* OsMnEuP2 [I-4m2]: DFT (r2SCAN) first-neighbor distance r(Mn–P) 2.35 angstrom, first-neighbor distance r(Os–P) 2.35 angstrom, first-neighbor distance r(Eu–P) 3.15 angstrom
* ordered PbZr0.6Ti0.4O3 [Cmm2]: DFT (r2SCAN) hole effective mass along the a axis 0.49 m_0, hole eff. mass (b direction) 0.51 m_0, hole effective mass along c 1.2 m_0
* Cs3Cd2SnCl9 [P-3m1]: r2SCAN+rVV10 V/N 30.1 Å^3/atom
* CuLi3Se2 [Ibam]: DFT (r2SCAN) electron effective mass 0.38 m_0
* NiMg3Si3 [C2/m]: DFT (r2SCAN) D(E_F) 0.29 per eV per atom
* Zn8Zr [I4/mmm]: DFT (r2SCAN) volume-specific absorption cross-section σ_abs/V of a small sphere in H₂O (400–700 nm) 10 μm²/μm³, volume-specific absorption cross-section σ_abs/V of a small sphere in H₂O (700–1350 nm) 3.8 μm²/μm³
* TiSrNaF6 [P212121]: r2SCAN+U Ti local moment 0.71 μB
* Sn7Rh2Ca3 [Cmmm]: DFT (r2SCAN) D(E_F) 0.47 per eV per atom
* CoCu2TeO6 [C2/c]: r2SCAN+U absolute value of the spin moment μ_S at the Cu site (SOC included) 0.61 μB, absolute value of the spin moment μ_S at the Co site (SOC included) 2.48 μB, net spin magnetisation including spin-orbit coupling 1.01 μB per formula unit
* Ga6RuCo5 [Cmmm]: DFT (r2SCAN) largest local spin moment inside an integration sphere 0.88 μB
* Ir2BaP2 [I4/mmm]: DFT (r2SCAN) absorptive part of the interband relative permittivity at 0.5 eV 2.9, absorptive part of the interband relative permittivity at 0.75 eV 3.9, absorptive part of the interband relative permittivity at 1 eV 9.2, absorptive part of the interband relative permittivity at 1.25 eV 13, absorptive part of the interband relative permittivity at 1.5 eV 12, absorptive part of the interband relative permittivity at 2 eV 10
* NbIrIn [P-62m]: DFT (r2SCAN) absorptive part of the interband relative permittivity at 3 eV 19, absorptive part of the interband relative permittivity at 5 eV 13
* VBaCsTe4 [P21/m]: r2SCAN+rVV10 E_above_hull 65 meV per atom, E_coh per atom 3.65 eV/atom, density ρ 5.06 g/cc, E_form (SOC) -1.084 eV/atom
* LaCaSr2O4 [P2/m]: DFT (r2SCAN) V/N 16.3 Å^3/atom
* AlPd5Mn [P4/mmm]: DFT (r2SCAN) shear modulus 47.4 GPa, elastic modulus 129 GPa, Poisson coefficient 0.36, density ρ 9.44 g/cc, bulk modulus −V(∂P/∂V) 149 GPa, Ranganathan–Ostoja-Starzewski anisotropy index 1.3
* MnAgS2 [C2/m]: DFT (r2SCAN) principal EFG component V_zz at the S site 3.11 ×10²¹ V/m², EFG asymmetry (S) 0.02, absolute value of eQV_zz/h at the sulfur nucleus 5.23 MHz, highest ν_NQR(S) 2.61 MHz
* Pb3Te2Cl2 [C2/m]: r2SCAN+rVV10 E_above_hull 78 meV per atom, E_coh per atom 3.25 eV/atom, density ρ 6.42 g/cc, E_form (SOC) -0.738 eV/atom
* CrSc2Rb3Te6 [C2/m]: r2SCAN+rVV10 magnetic moment 0.25 μB/atom
* Zn6Cu6Y [Immm]: DFT (r2SCAN) V/N 13.9 Å^3/atom
* CaCs6Cl8 [R-3]: r2SCAN+rVV10 average QTAIM atomic volume of Cs 37.3 Å3, average QTAIM atomic volume of Ca 13.2 Å3, average QTAIM atomic volume of Cl 35.7 Å3
* Cd(H2PO4)2·2H2O [P21/c]: r2SCAN+rVV10 number of 2p electrons per oxygen atom in filled states 5.0, occupied O 2p band centre relative to the VBM -3.09 eV
* MnSnO(PO4) [P-1], 119Sn Mössbauer spectrum: DFT (r2SCAN) Sn Mössbauer isomer shift with respect to CaSnO3 or SnO2 1.11 mm/s, quadrupole splitting (QS) at the Sn site 1.64 mm/s, principal EFG component V_zz at the Sn site -18.4 ×10²¹ V/m², EFG asymmetry (Sn) 0.70
* BaZn2Si2 [I4/mmm]: DFT (r2SCAN) plasma frequency ω_p 3.70 eV, root mean square (RMS) electron velocity on the Fermi surface 8.26 ×10⁵ m/s, bulk resistivity × electron mean free path 30.9 ×10⁻¹⁶ Ω m², minimum plasma energy ħω_p 3.12 eV, Drude plasma energy (maximum over directions) 3.97 eV, product of bulk resistivity and mean free path (ρ_0λ) along the optimal axis 28.2 ×10⁻¹⁶ Ω m²
* Cs2RbTiF6 [P-1]: r2SCAN+U magnetisation μ_0M 0.058 T